Within r2SCAN+rVV10, the reaction Si-O + NH3 → Si-NH2 + H-O of one molecule with one Si-O bond in amorphous Si28B6P4O75 (BPSG, 3 B : 2 P : 14 Si) (mean of representative bonds, n = 3) (remark: this method missed its lab check on reaction energies; the glass is a bond-switching model) is found to have a ΔE_rxn (vs. free molecule + empty glass, negative = favourable) of 0.75 eV.
SiClF* → SiF* + Cl* on the Si-terminated CoSi2(111) surface was studied in optB88-vdW//rev-vdW-DF2 (remark: not checked against measurements), where its ΔEr (each adsorbed species calculated separately) equals 0.26 eV.